Formula, Symmetry, System, Method, Result
B1 TiC, -, -0.5% uniaxial strain along [110], HSE06, DOS within ~0.2 eV of E_F 0.092 states/eV per atom
tetragonal PbS2, "P4/nmm, no. 129", -, PBEsol, DOS within ~0.2 eV of E_F 0.615 states/eV per atom
rhombohedral Ti, "R-3m, no. 166", +1.6% uniaxial strain along [1-100], PBEsol, DOS within ~0.2 eV of E_F 1.262 states/eV per atom; avg. Fermi velocity v_F 2.742 10⁵ m/s; elastic strain energy 1.159 meV atom⁻¹; tension-positive uniaxial stress 1.538 GPa
tetragonal Gd2AgZn, "P4/mmm, no. 123", +1% biaxial strain in the (001) plane, PBEsol+U, DOS within ~0.2 eV of E_F 0.708 states/eV per atom; avg. Fermi velocity v_F 3.640 10⁵ m/s; near-E_F spin polarization 24.69 %; largest on-site spin moment 7.024 μB
rhombohedral Pb2Se3, "R-3m, no. 166", on the lattice of Sn2Se3, HSE06, DOS within ~0.2 eV of E_F 0.472 states/eV per atom
tetragonal Ni4PdAl3, "P4/mmm, no. 123", -, BLYP, DOS within ~0.2 eV of E_F 0.456 states/eV per atom
orthorhombic Co2Cu3Al3, "Pmmm, no. 47", -, PBEsol, DOS within ~0.2 eV of E_F 0.504 states/eV per atom; near-E_F spin polarization 1.93 %; largest on-site spin moment 0.345 μB
rhombohedral MgAg4As2, "R-3m, no. 166", -, HSE06, DOS within ~0.2 eV of E_F 0.066 states/eV per atom